| formula | space group | case | experiment | method | remark | mean electron effective mass [electron masses] |
|---|---|---|---|---|---|---|
| wurtzite aluminium antimonide | - | (11-20)-plane biaxial strain: +0.5% | unstrained AlSb (zincblende, F-43m): electron mass 0.39 m_e (X minimum) | GLLB-SC | - | 0.17 |
| GeC7 | P-43m | (001)-plane biaxial strain: -1% | - | GFN1-xTB (tight binding) | - | 0.57 |
| Pb2ScTaO6 | Pmm2 | - | - | PBE | - | 0.35 |
| LaLuAl2O6 | P4/mmm | - | - | LDA | - | 0.49 |
| Sr2GaSbO6 | P4/mbm | - | - | PBEsol | - | 0.27 |
| YSc4In3N8 | Pm | (001)-plane biaxial strain: -2% | - | revPBE | - | 0.43 |
| molybdenum sulfoselenide | C2/m | (100)-plane biaxial strain: +2% | - | GFN1-xTB (tight binding) | doubtful: it relaxed to a cell whose proportions differ from the given one's by over 8% | 0.84 |
| MgZn2O3 | Cc | - | - | PBEsol | - | 0.23 |
| ordered Hf0.5Ti0.5O2 | Cm | - | - | r²SCAN | doubtful | 8.28 |
| ZrSn2S6 | C2/m | (001)-plane biaxial strain: -2.25% | - | r2SCAN+D3(BJ) | - | 0.70 |
| ordered Ga1.5Al0.5O3 | Cm | - | - | PBE | - | 0.26 |
| wurtzite aluminium nitride | - | - | - | PBE+D3(BJ) | - | 0.30 |
| ordered PbZr0.5Ti0.5O3 | Pmm2 | - | - | PBE | doubtful | 1.15 |
| FePb2TaO6 | Fm-3m | - | - | PBE | doubtful | 0.90 |
| ordered Sn0.5Si0.5O2 | Cmmm | (010)-plane biaxial strain: +1% | - | PBE | - | 0.24 |
| ZrHf2S4Se2 | P3m1 | (0001)-plane biaxial strain: +1% | - | PBE+D3(BJ) | - | 0.57 |